Computed values

Se substituting for Br in K2OsBr6 (Fm-3m) (1 in 24) was studied in r2SCAN meta-GGA, where its spin polarization around the Fermi energy equals -47.37 %, its total magnetization of the cell equals 6.789 Bohr magnetons and its maximum spin magnetic moment on a single atom equals 1.567 Bohr magnetons.
Neutral Al on the In site in AlInSb2 (P3m1) (36-atom cell, μi = μi(pure element)) was studied in GGA-PBEsol, where its formation energy E_f equals -0.13 eV.
A Se dopant on a P site in CuSrP (P6_3/mmc) (substitution level 1/8) was studied in r2SCAN meta-GGA, where its substitutional energy equals -0.19 eV.
A neutral Pb vacancy in alpha-PbO (P4/nmm) (32-atom cell, O-rich) was studied in rev-vdW-DF2, where its formation energy E_f equals 1.66 eV.
CuPt-ordered Ga2AsSb(11-20) (thickness t = 8.5 Å) was studied in PBE+D3(BJ), where its electron affinity (EA) equals 3.96 eV.
Within GGA-PBEsol, Ti3Co3GeSi2 (P-62m) is found to have an electronic density of states near the Fermi level (within about 0.4 eV) of 0.719 states/eV per atom.
Within GGA-PBE, a slab cut parallel to the (0001) plane of Cu (thickness ~14 Å, Co replacing the outermost Cu atoms) is found to have a magnetic moment per atom of 0.48 μB per atom.
Within r²SCAN+rVV10, GeSi5(11-20) (P3m1) (H-terminated 7.8 Å slab) is found to have an ionisation energy of 4.82 eV.